DFT results

compound, symmetry, theory, enthalpy of formation [eV/atom]
PdCuBr6, C2/m, rVV10, -0.51